Calculated properties

Q: What does r2SCAN+rVV10 give for trigonal HfSiPS₂ [P3̄m1, trigonal]?
A: The energy of formation is -1.1 eV per atom.

Task: estimate the DFT-HSE06 result for W3O4Cl8 [P2].
Answer: theoretical band gap 0.0 eV

Q: What does r2SCAN+rVV10 give for orthorhombic Ta₇WBTe [Cmcm, orthorhombic]?
A: The volume is 17 Å³ per atom.

Task: estimate the DFT-HSE06 result for pyrite-type PtSb₂.
Answer: theoretical band gap 0.1 eV
When it is measured, the band gap is 0.11 eV (single crystal, thermal gap, from intrinsic region 120-300 K, resistivity vs temperature).

Q: What does r2SCAN+rVV10 give for rhombohedral Zr₂RuI₂ [R3̄m, rhombohedral]?
A: The net moment is 0.0 μB per atom.

Task: estimate the r2SCAN+rVV10 result for Hg4O2BrF [P-1].
Answer: density 9.86 g/cm³, energy above competing phases 33 meV/atom and cohesive energy 2.04 eV/atom

Task: estimate the r2SCAN+rVV10 result for monoclinic (CO₂)(BrCl) [P2₁, monoclinic].
Answer: net moment 0.0 μB per atom

Q: What does G0W0 from HSE06 give for hexagonal TaOCl₂ [P6/mmm, hexagonal] (start: HSE06)?
A: The least direct gap by G0W0 from HSE06 is 2.55 eV and the excess of the least direct gap over the band gap by G0W0 from HSE06 is 0.07 eV.